DFT results

K/Ta co-substituted Sr3Ti2O7 (Ruddlesden-Popper phase, 2 K replacing Sr and 2 Ta replacing Ti in 2 f.u.) (lowest-energy configuration found, zero stress, space group C2) was studied in PBEsol (remark: not checked against measurements), where its lowest optical phonon frequency at q = 0 (24-atom cell, no non-analytic correction) equals 29 cm^-1 and its ω_max(Γ) (optical modes, 24-atom cell, no LO-TO splitting) equals 854 cm^-1.
Within r2SCAN-D4//ωB97X-D3(BJ), gaseous AlHCl2 (name: dichlorohydridoaluminium) (remark: not checked against measurements) is found to have an adiabatic electron affinity of 1.08 eV and a VDE (anion) of 2.13 eV.
the gas-phase reaction SiI3N(C(CH3)(NCH(CH3)2))(CH(CH3)2) → SiI3N(C(CH3)(NCH(CH3)2))(CHCH3) + CH3 was studied in ωB97M(2)//PBE0-D3(BJ) (remark: not checked against measurements), where its 298 K enthalpy of reaction equals 335.3 kJ mol⁻¹.
A Ga atom (bonded to 4 O at 1.81 to 1.86 Å) (the highest in coupling of 3 such) in a-InGaZnO4 (low density, 5.53 g/cc) (pristine structure from quench run 1) was studied in r2SCAN with semicore states (remark: such values missed their lab check; a learned potential made the glass), where its ⁷¹Ga quadrupole coupling constant (C_Q) equals 13.9 MHz.
Fe on Sc's site in Al3Sc in Pm-3m was studied in PBEsol, where its local magnetic moment of the Fe defect atom, positive when parallel to the cell's total moment equals 2.15 μ_B.
Within ωB97M-V/C-PCM//B3LYP-D4, the aqueous cleavage of the Si-N bond of Si(NH2)-NH at a corner of the cage Si4(NH)6, whose other corners bear H (a cluster model of silicon nitride) by water (microsolvated by 3 additional waters, in pure water, associative channel) (remark: this method missed its lab check) is found to have a relative Gibbs energy of the pre-reactive complex (25 °C, separated reactants as zero) of 20.7 kJ mol⁻¹, a free energy of TS1 (Si–O formation with H transfer) relative to the isolated reactants at 25 °C of 86.9 kJ mol⁻¹, a G_rel of the intermediate (adduct, 25 °C, separated reactants as reference) of 50.2 kJ mol⁻¹, a ΔG‡(TS2) with respect to the separated reactants for Si–N bond scission at 25 °C of 55.4 kJ mol⁻¹ and a ΔG of the product complex vs. separated reactants (25 °C) of -84.9 kJ mol⁻¹.
Within r2SCAN on HSE06 geometries, interstitial Co in monoclinic HfO2 in P21/c (charge +2, spin 1/2, about Ci symmetry, nucleus: Co with 4 O at 1.87 to 1.89 Å and 2 Hf at 2.53 Å, part of the defect and with the most spin) (remark: transition-metal guests' couplings missed their lab check; the orbital term is left out, and may be large; in a test radical the isotropic part was over 25% off the all-electron value) is found to have an A_iso(⁵⁹Co) of 254 MHz and an anisotropic ⁵⁹Co hyperfine parameter b (A∥ = a + 2b) of 146 MHz.
Within RPBE//rev-vdW-DF2, the surface reaction Si2H6_ads → SiH3SiH2_ads + H_ads on Rh(111) with 6.0 × 10¹⁴ cm⁻² of preadsorbed Cl (1.01 nm² of surface per periodic cell) (remark: a bond is so stretched that an adsorbate may be little more than its pieces; an adsorbed state may be short-lived; the saddle has no imaginary mode on a rigid slab; the saddle is mainly another motion than the bond's breaking) is found to have a reverse barrier referenced to the products adsorbed separately of 2.12 eV.
the (213) twin boundary in C11b MoSi2 was studied in r2SCAN + Landauer transport (remark: this method missed its lab check on pure metals' clean boundaries; sensitive to the cell, as the crystal has few channels), where its specific resistance equals 20.3 fΩ m², its electron reflection coefficient R (mean) equals 72.5 % and its ballistic Landauer conductance per unit area equals 0.03574 ×10¹⁵ S/m².
Within RPBE//rev-vdW-DF2, the TiSi(210) surface reaction CHC* → C2* + H* (Si-terminated slab, cell edges b < c < a) is found to have an ETS − EIS, with the adsorbed reactant as initial state of 1.21 eV.
the electron-attachment-induced cleavage of vapor-phase CrCl2 into neutral CrCl and the atomic chlorine anion was studied in PBE0-D3(BJ)//ωB97X-D3(BJ) (remark: not checked against measurements), where its thermodynamic threshold energy at 0 K equals 0.23 eV.
dissociative electron capture by gaseous SiHCl2 to give SiCl2⁻ and atomic hydrogen was studied in ωB97M-V//ωB97X-D3(BJ) (remark: not checked against measurements), where its thermodynamic threshold energy at 0 K equals 0.77 eV.
The coherent twin interface on the (10-11) plane in Re in P63/mmc was studied in LDA on r2SCAN geometries (remark: not checked against measurements), where its planar fault energy equals 413 mJ/m².
Within HSE06, an Au_i center in alpha-quartz SiO2 (charge +2, spin 1/2, about C2 symmetry, nucleus: O with 2 Si at 1.70 Å and 1 Au at 2.04 Å, 2.04 Å from the atom with the most spin, mean of 2 alike) is found to have a ¹⁷O principal hyperfine coupling constant (smallest in magnitude) of -16.6 MHz, an intermediate-magnitude principal value of the ¹⁷O hyperfine tensor of -16.6 MHz, a ¹⁷O A-tensor eigenvalue of largest magnitude of -56.1 MHz and a core spin-polarisation contribution to A_iso(¹⁷O) of 10.1 MHz.
Within r2SCAN-D4//ωB97X-D3(BJ), the gas-phase ion-pair formation e⁻ + B(NMe2)2 → B(NMe2)⁺ + NMe2⁻ + e⁻ (remark: not checked against measurements) is found to have a thermodynamic threshold energy at 0 K of 11.04 eV.
Within ωB97M-V/SMD//B3LYP-D4 with no outer waters, the aqueous conversion of [InF3(H2O)4] (pentagonal bipyramidal, singlet) to [InF3(H2O)2] (trigonal bipyramidal, singlet) (H₂O(l) used to balance the equation) (remark: not checked against measurements) is found to have a standard Gibbs free energy change at 25 °C of 1.8 kJ mol⁻¹.
A surface W atom (bonded to H and 10 W, and to 2 C of the adsorbate; 0.1 Å above the adsorbate-free surface's top heavy atom; one of 2 alike) beside reacted AlEt3 (split into C2H5Al (on W) and 2 × C2H5 (on W)) on clean W(110) (adsorbed at an areal density of 0.88/nm²) was studied in r2SCAN+rVV10 (remark: other products may be lower), where its W–H bond length equals 2.03 Å, its smallest bonded W–W distance equals 2.73 Å, its maximum W–W bond length equals 3.19 Å, its min. W-C bond length (C in adsorbate) equals 2.34 Å and its maximum W–C bond distance to the adsorbate equals 2.53 Å.
antipolar orthorhombic (Pbca) ZrO2 with Bi on 18.8% of the cation sites and compensating vacancies on 4.69% of the O sites (stress-free, one quasi-random Zr26Bi6O61 cell) was studied in r2SCAN (remark: not checked against measurements), where its pseudocubic lattice parameter, shortest axis equals 5.095 Å, its middle pseudocubic lattice parameter equals 5.194 Å and its longest pseudocubic lattice constant equals 5.353 Å.
the step in which surface-bound Al(N(CH3)2)3 and RhF6 react to leave Al(N(CH3)2)3F and RhF5 bound to the (110) face of RhAl terminated by aluminum and rhodium was studied in harmonic transition-state theory on RPBE//rev-vdW-DF2 (remark: the path may rise further; only an estimate, as no saddle converged; further bonds break past the saddle), where its base-10 logarithm of the per-site reverse rate constant in s⁻¹ at 300 °C and unit coverages equals -13.2.
Within transition-state theory on optB88-vdW//r2SCAN+rVV10, the reaction Si-H* + BuSH → Si-SBu* + H2 (BuSH = butanethiol) on 4H-SiC(0001) surface with each outermost Si atom capped by a single H (0.98 nm² supercell, gas pressure 10 Pa) (remark: r2SCAN+rVV10 missed its lab check on sticking probabilities; on the hexagonally stacked one of this polytype's two terraces) is found to have a log10 of the site-normalized net reaction rate in s⁻¹ at 150 °C, with competing channels neglected of -21.4, a log10 of the site-normalized net reaction rate in s⁻¹ at 250 °C, with competing channels neglected of -17.4, a log10 of the site-normalized net reaction rate in s⁻¹ at 350 °C, with competing channels neglected of -14.7 and a log10 of the site-normalized net reaction rate in s⁻¹ at 450 °C, with competing channels neglected of -12.7.
The band of the antisymmetric Ga-N stretch of NH bonded to three Ga (mixed with the skeletal bend at NH bonded to three Ga; skeletal bend at Ga bonded to four N; 11 modes per cell) on NH2/H-terminated GaN(10-10) (one NH2 on each surface Ga, one H on each surface N) (cell covering 1.0 square nanometres) was studied in PBEsol (remark: less sure, as it couples to atoms that were held), where its intensity-weighted average harmonic wavenumber equals 567 cm^-1.
hydrolytic cleavage of the boron–nitrogen bond of the SiBN model compound B(OH)2-NHSiH3 by H2O in an aqueous medium (microsolvated by 3 additional waters, in pure water, associative channel) was studied in ωB97M-V/C-PCM//B3LYP-D4 (remark: this method missed its lab check), where its Gibbs free energy barrier at 25 °C (largest rise from the reactants or any preceding minimum) equals 90.6 kJ mol⁻¹ and its log₁₀(k_TST/s⁻¹) per bond (pure H₂O, 25 °C) equals -3.1.
Within a collision-limit estimate on r2SCAN-D4//PBE0-D3(BJ), the gas-phase reaction In(OiPr) → In + OiPr (remark: not checked against measurements; spin-orbit coupling is treated only roughly) is found to have a maximum possible log10 k∞ at 200 °C, k∞ in s⁻¹ of -20.3, a maximum possible log10 k∞ at 300 °C, k∞ in s⁻¹ of -13.9 and a maximum possible log10 k∞ at 400 °C, k∞ in s⁻¹ of -9.4.
the gas-phase dissociative ionization e⁻ + AsMe2Ph → AsMePh + CH3⁺ + 2 e⁻ was studied in B2GP-PLYP-D3(BJ)//ωB97X-D3(BJ) (remark: not checked against measurements), where its thermodynamic threshold energy at 0 K equals 12.42 eV.
TiCl4 adsorbed on a full inhibitor layer of acetylacetone (enol) (bound by Hacac → C5H7O2* + ½ H2; 2.5 per nm²), less one molecule per cell, on clean Ru(0001) (cell footprint 1.57 nm²) was studied in transition-state theory on r2SCAN+rVV10 (remark: not checked against measurements; with estimated vibrations), where its kB T² d ln k_des/dT for molecular desorption at 250 °C equals 1.38 eV, its log10(A_des / s⁻¹) for molecular desorption at 250 °C equals 17.5, its base-10 logarithm of the rate constant for desorption of the intact molecule in s⁻¹ at 150 °C equals 1.1, its base-10 logarithm of the rate constant for desorption of the intact molecule in s⁻¹ at 250 °C equals 4.3 and its base-10 logarithm of the rate constant for desorption of the intact molecule in s⁻¹ at 350 °C equals 6.4.
The etch step (*Si)2GeF2 + HF(g) + H2O(g) → (*Si)GeF3 + *SiH + H2O(g) (HF breaking the Ge-Si back bond, with H2O as the proton's relay; once the site has reacted with 1 HF) on Si0.5Ge0.5(100)-(2×1), with one H on each dimer atom (at a site where one Ge atom starts bonded to F at 1.74, F at 1.76, Si at 2.39, Si at 2.39 Å, 1.22 nm² cell) was studied in HSE06-D3(BJ)//r2SCAN+rVV10 (remark: not checked against measurements; one random arrangement of the alloy), where its initial-state coadsorption energy E_coads for both molecules (negative values indicate binding) equals -0.88 eV, its E_rxn, isolated reactants to isolated products equals 0.18 eV, its E_rxn at the best site found, isolated reactants to isolated products equals -0.13 eV and its energy change from the separated reactants to the products as adsorbed, desorption not included equals -0.18 eV.
Within HSE06, a regular Si-Si bond with added H and NH2 near the interface of SiO2 on Si(001) (model 2) (1.9 Å into the Si from interface 1) (remark: one site in one model; a lower structure may be missing; not checked against measurements) is found to have a binding energy (positive if bound) relative to a free H atom and a free NH2 radical (charge 0 before and after) of 4.57 eV, a binding energy (positive if bound) relative to a free H atom and a free NH2 radical (Fermi level at the VBM of Si) of 4.57 eV, a binding energy (positive if bound) relative to a free H atom and a free NH2 radical (Fermi level at mid-gap of Si) of 4.57 eV and a binding energy (positive if bound) relative to a free H atom and a free NH2 radical (Fermi level at the CBM of Si) of 4.57 eV.
An H atom (neighbours Ga at 1.57 Å (which has 3 O), Zn at 2.03 Å (4 O); nearest O at 2.37 and 2.71 Å) at an O vacancy holding one H (charge +1; as H on metal; the missing O was bonded to 2 Ga and 1 Zn; nearest metals Ga at 1.8 Å, Zn at 2.1 Å, Ga at 2.3 Å, Zn at 2.9 Å and In at 3.2 Å) in a-InGaZnO (In:Ga:Zn = 2:1:2) was studied in HSE06 on r2SCAN geometries (remark: such values missed their lab check, which had only other elements; a learned potential made the glass), where its ²H quadrupole coupling constant C_Q equals 0.072 MHz and its ηQ equals 0.18.
surface-hydroxylated m-ZrO2(-111) (4.5 OH_br/nm²) was studied in r2SCAN ΔSCF on r2SCAN+rVV10 geometries (remark: its lab check passed, but had no case like this; its calibration, in a metal, may not carry over), where its Zr 3d5/2 core-level binding energy of an interior atom about 5 Å below the surface (relative to vacuum, calibrated against one experimental peak) equals 186.10 eV.
gaseous Pt(MeCp) (name: (methylcyclopentadienyl)platinum) was studied in ωB97M-V//ωB97X-D3(BJ), where its C 2p weight in the hole orbital created by vertical ionization equals 69 %, its Pt 5d weight in the hole orbital created by vertical ionization equals 26 % and its root-mean-square (RMS) radius of the orbital from which the electron is removed in vertical ionization equals 2.0 Å.
the wet chemical oxidation of the Si-Si bond of SiH(OH)2-SiH3 (Si cluster model) with aqueous H2O2 (3 additional explicit water molecules, 1 M etchant, stepwise oxidation) was studied in ωB97M-V/SMD//B3LYP-D4 (remark: this method missed its lab check), where its gas-phase electronic contribution to the activation free energy at 25 °C equals -31.6 kJ mol⁻¹, its implicit solvation contribution to the free energy barrier at 25 °C equals 72.0 kJ mol⁻¹, its zero-point component ΔE_ZPE of the Gibbs activation energy at 25 °C equals 3.5 kJ mol⁻¹, its ΔH_therm contribution to ΔG‡(25 °C) equals -3.6 kJ mol⁻¹ and its −TΔ‡S (25 °C) equals 58.4 kJ mol⁻¹.
H at the Mo(110)/α-Al2O3(0001) coincidence interface with Al-terminated α-Al2O3 (A = 0.77 nm² per solute, coincidence lattice of 11:4 surface meshes, azimuthal rotation 7.1°, Al2O3 strained by 2.4% and -3.9%) was studied in r2SCAN (remark: not checked against measurements; an idealized interface, with no sites tried inside the Al2O3; the cell's two interfaces act on each other across the thin layer), where its lowest segregation energy, referenced to an interstitial site in bulk Mo (negative values favour segregation) equals -1.23 eV.